DFT results

r²SCAN predicts that NaGd3Ti2Sb2O14 (C2/m) has a spin splitting between the valence band edges of 0.20 eV and a conduction band edge splitting ΔE<sub>c</sub> between spin channels of 0.00 eV.
r2SCAN+rVV10 gives PtSe₄V (#8) a spin splitting between the valence band edges of 0.12 eV and a conduction band edge splitting ΔE<sub>c</sub> between spin channels of 0.07 eV.
r2SCAN+U gives namansilite (NaMnSi<sub>2</sub>O<sub>6</sub>) a spin splitting between the valence band edges of 1.32 eV and a conduction band edge splitting ΔE<sub>c</sub> between spin channels of 2.23 eV.
r2SCAN+U gives Rb<sub>3</sub>K<sub>2</sub>PuO<sub>6</sub> (#12) a spin splitting between the valence band edges of 0.05 eV and a conduction band edge splitting ΔE<sub>c</sub> between spin channels of 0.25 eV.
r2SCAN+U predicts that CaNiTi<sub>2</sub>O<sub>6</sub> (#15) has a spin splitting between the valence band edges of 0.41 eV and a conduction band edge splitting ΔE<sub>c</sub> between spin channels of 0.02 eV.
r²SCAN predicts that Na<sub>2</sub>LiCe<sub>3</sub>S<sub>6</sub> (#12) has a spin splitting between the valence band edges of 2.02 eV and a conduction band edge splitting ΔE<sub>c</sub> between spin channels of 0.20 eV.
r2SCAN+U predicts that K<sub>2</sub>InNpBr<sub>6</sub> (#14) has a spin splitting between the valence band edges of 0.54 eV and a conduction band edge splitting ΔE<sub>c</sub> between spin channels of 0.59 eV.
r2SCAN+U predicts that BiCu2RuO6 (C2/c) has a spin splitting between the valence band edges of 0.55 eV and a conduction band edge splitting ΔE<sub>c</sub> between spin channels of 0.00 eV.
r2SCAN+U predicts that KNiH<sub>9</sub>C<sub>2</sub>O<sub>10</sub> (#2) has a spin splitting between the valence band edges of 0.47 eV and a conduction band edge splitting ΔE<sub>c</sub> between spin channels of 0.71 eV.
r2SCAN+U+rVV10 predicts that NH4VO(PO4)·H2O (P21) has a spin splitting between the valence band edges of 1.42 eV and a conduction band edge splitting ΔE<sub>c</sub> between spin channels of 0.73 eV.
r²SCAN gives Cs<sub>2</sub>EuF<sub>6</sub> (#164) a spin splitting between the valence band edges of 0.61 eV and a conduction band edge splitting ΔE<sub>c</sub> between spin channels of 3.67 eV.
r2SCAN+U predicts that Ca6VO8 (I4/mmm) has a spin splitting between the valence band edges of 1.77 eV and a conduction band edge splitting ΔE<sub>c</sub> between spin channels of 0.65 eV.
r²SCAN gives K3Cr(O2)4 (I-42m) a spin splitting between the valence band edges of 0.01 eV and a conduction band edge splitting ΔE<sub>c</sub> between spin channels of 0.04 eV.
r2SCAN+U gives FeV<sub>6</sub>Sb<sub>3</sub>O<sub>24</sub> (#146) a spin splitting between the valence band edges of 0.01 eV and a conduction band edge splitting ΔE<sub>c</sub> between spin channels of 0.35 eV.
r2SCAN+rVV10 predicts that C<sub>30</sub>H<sub>28</sub>CuN<sub>8</sub>O<sub>6</sub>S<sub>2</sub> (#2) has a spin splitting between the valence band edges of 0.12 eV and a conduction band edge splitting ΔE<sub>c</sub> between spin channels of 0.03 eV.
r2SCAN+U+rVV10 predicts that CsTl2MnBr6 (P21/c) has a spin splitting between the valence band edges of 0.03 eV and a conduction band edge splitting ΔE<sub>c</sub> between spin channels of 2.86 eV.